(100)-oriented Ag1 Cd2 Ga1 O4 surface in I-42m, #121, 12.8 Å slab by PBEsol -> EA 6.62 eV
Au1 La5 in P4/mmm, #123, zirconium substitutional on lanthanum (next to 12 La), 1/20 substitution by r2SCAN -> substitution energy 0.51 eV
Bi3 Sb3 Se2 Te7 in P3m1, #156 by r2SCAN+D3(BJ) -> a-axis length 4.282 angstrom, length of lattice vector c 30.71 angstrom
(11-20)-oriented In1 Se3 Y1 surface in R3c, #161, 14.1 Å slab by TASK -> calculated electronic band gap 1.68 eV
Ag3 Sc2 in I4/mmm, #139 by PBEsol -> B_0 98 GPa
(010)-oriented B4 Ru1 U1 surface in Cmmm, #65, 4.7 Å slab by HSE06 -> work function Φ 3.39 eV
Cd1 S2 Te1 Zn2 in P3m1, #156, neutral vacant sulfur site (next to 1 Cd and 3 Zn), calculated in a cell of 24 atoms by r2SCAN -> calculated max. energy gap near E_F 1.195 eV, calculated energy gap between occupied and unoccupied states 1.195 eV
RbCrF6 in R-3 by HSE06 -> maximum atom-resolved spin moment 1.042 μB